Computed values

GaN(0001), with three F for every four top Ga atoms, top Ga atom (originally bonded to 3 N and 3 F) carrying 3 hfac (the surface has 3 F fewer), 1.40 nm² cell by r2SCAN+rVV10 (remark: a state may be metastable; crowded by its periodic images; the polar slab has an unscreened field) => Bader atomic charge of Ga 2.20 e, Σq_Bader over the ligands -2.12 e, outward movement of the Ga atom 2.72 Å, shortest gallium–surface bond length 1.86 Å, number of bonds anchoring the gallium atom to the surface that remain 3